DFT (PBEsol) gives the Zn3CdSe2Te2 (010) surface (space group Cm, #8) (8.4 Å thick film) a surface energy γ of 0.3 J/m2. MACE-MPA-0 (machine-learned potential) predicts that Cd_{Mg} in MgTiZn6 intermetallic (space group P4/mmm, #123) (1 of 4 replaced) has a ΔE_sub of 0.5 eV. r2SCAN meta-GGA predicts that the (101) facet of rubidium mercury tin iodide (Rb2Hg2SnI4) (space group I4/mmm, #139) (12.5 Å thick film) has a CBM depth below vacuum of 3.9 eV. r2SCAN meta-GGA predicts that the calcium nitride bromide (11-20) surface (space group R-3m, #166) (5.5 Å thick film) has an IP of 2.9 eV. DFT-LDA gives Pb_{Ta} in tantalum niobium boride (Ta2NbB6) (space group P-31m, #162) (1 of 6 replaced) a density of states N(E) averaged over approximately EF ± 0.4 eV of 0.344 states/eV per atom. EV93 predicts that the (10-10) facet of magnesium cadmium zinc sulfide (MgCd3Zn2S6) (space group P31m, #157) (6.0 Å thick film) has a calculated electronic band gap of 2.8 eV. PBEsol+DMFT predicts that CrFe2Pt9 intermetallic (space group P4/mmm, #123) has a long-time d-shell moment in the paramagnet (maximum over sites) of 3.370 μ_B and a max. instantaneous d moment of 3.651 μ_B. r2SCAN meta-GGA gives the (010) surface of HfZr2Ti2N5 (space group Immm) (8.9 Å film) a work function Φ of 2.2 eV.